wurtzite CoO(0001) with 5.7 bridging OH per nm² (a model of cobalt's native oxide), reaction Ru(PhEt)(Et-chd) → C16H21Ru* + H* (by C-H scission, and then H2O leaves to the gas, taking the surface's OH with it; Ru(PhEt)(Et-chd) = (1-ethyl-1,4-cyclohexadiene)(ethylbenzene)ruthenium), 1.40 nm² cell by r2SCAN+rVV10 -> length of the H-O bond created by the reaction, measured in the product 0.97 Å, length of the C-Co bond created by the reaction, measured in the product 2.04 Å
TiN(111), with a full layer of O in the places of the next N, and H on one O in three, carrying the product of O-H* + CoCp(CO)2 → O-Co(CO)2* + CpH, reaction Co(CO)2* + H2 → CoH(CO)2* + H* (with that H on an atom that held the fragment), slab cell with a surface area of 0.93 nm² by r2SCAN+rVV10 (remark: the precursor's own reaction is doubtful) -> length of the H-O bond created by the reaction, measured in the product 1.04 Å, length of the Co-H bond created by the reaction, measured in the product 1.59 Å